When the reaction Si(SiH3)4(g) → Si(SiH3)3* + SiH3* (dissociative adsorption) at two bonded surface atoms (bare Ge and bare Ge) on otherwise H-covered Ge(110) (1.36 nm² cell) is calculated with r2SCAN+rVV10, the zero-point vibrational energy (ZPVE) correction to the barrier height, measured from the adsorbed state is -0.05 eV, the ZPE(TS) − ZPE(separated reactants) is -0.05 eV, the zero-point vibrational energy (ZPVE) correction to the adsorption energy of the reactant before it reacts is -0.01 eV and the ZPE correction to the reaction energy, separated reactants → product is 0.03 eV.